Simulation summary

| Crystal | System | Method | Remark | Log10 of the net rate per site in s⁻¹, ignoring competing reactions (150 °C) | Log10 of the net rate per site in s⁻¹, ignoring competing reactions (250 °C) | Log10 of the net rate per site in s⁻¹, ignoring competing reactions (350 °C) | Log10 of the net rate per site in s⁻¹, ignoring competing reactions (450 °C) |
|---|---|---|---|---|---|---|---|
| SiO2 (amorphous, dried, strained exposed Si, 1.4 free OH/nm²) | reaction B2H6 → B2H5* + H* (in which further bonds part too, opening one of the surface's Si-O bonds), 1.45 nm² cell, gas at 10 Pa | transition-state theory on optB88-vdW//r²SCAN+rVV10 | r2SCAN+rVV10 missed its lab check on sticking probabilities; one patch of a glass that a learned potential made; other bonds change too; the product can fall back, so it assumes a further step that takes 1 s; the slab has a lower form | -1.0 | -0.6 | -0.4 | -1.6 |